Simulation summary

crystal, system, functional, remark, ionic polarization from formal charges [μC/cm²]
perovskite cell of 8 CaTiO₃ units with co-substitution of 2 Ca by Nd and 2 Ti by Al, "single SQS, zero stress, space group Pm, pseudocubic axes a ≤ b ≤ c", r²SCAN+rVV10, "not checked against measurements; the perovskite cell's tilts and polarity may come from its cation order; the cell is polar, so this may be a frozen ferroelectric's response; includes local shifts around the defects", 3.0
a (001) superlattice of anatase TiO2 and ZrO2, "5 and 1 cation planes in turn, stress-free, space group C2, the ideal anatase cell's axes a ≤ b", DFT (PBEsol), "not checked against measurements; functionals disagree on whether it's polar; the cell is polar, so this may be a frozen ferroelectric's response", 2.2
"rs-BaO (16-f.u. supercell, 1 Ba replaced with Mg)", "sp. gr. R3m, zero applied stress, pseudo-cubic basis with c ≥ b ≥ a", DFT (LDA), "not checked against measurements; the cell is polar, so this may be a frozen ferroelectric's response; includes local shifts around the defects", 12.1
rock-salt BaO with 1 Ca for Ba in 16 formula units, "stress-free, space group R3m, pseudocubic axes a ≤ b ≤ c", DFT (PBEsol), "not checked against measurements; the cell is polar, so this may be a frozen ferroelectric's response; includes local shifts around the defects", 7.1
rutile cell of 16 TiO₂ formula units in which 2 Al and 1 Mo occupy Ti sites, "space group Cm, lowest-energy configuration sampled, fully relaxed at zero pressure, a ≤ b in the parent rutile frame", r²SCAN+rVV10, "not checked against measurements; functionals disagree on whether it's polar; the cell is polar, so this may be a frozen ferroelectric's response; undoped rutile TiO2 comes out much too soft; includes local shifts around the defects", 6.3
rutile TiO₂ with 2 Sc_Ti and 1 V_O per 8-f.u. cell, "lowest-energy configuration found, (101) film coherently strained to SnO₂, space group P1, ideal rutile axes", r²SCAN+rVV10, not checked against measurements; the film keeps a shear from its dopants' order; undoped rutile TiO2 comes out much too soft; includes local shifts around the defects, 8.2
perovskite BaTiO3 with 2 In for Ti and 1 O vacancy in 8 formula units, "lowest arrangement found, stress-free, space group P1, pseudocubic axes a ≤ b ≤ c", DFT (LDA), "not checked against measurements; the cell is polar, so this may be a frozen ferroelectric's response; includes local shifts around the defects", 12.0
"Er-substituted SrTiO₃ perovskite (2 Er replacing Ti, 1 O vacancy, 8-f.u. cell)", "most favorable arrangement found, cell and ions relaxed, space group P1, referred to pseudo-cubic axes a ≤ b ≤ c", r²SCAN+rVV10, "not checked against measurements; the cell is polar, so this may be a frozen ferroelectric's response; omits the quantum motion that keeps real SrTiO3 non-polar; includes local shifts around the defects", 12.8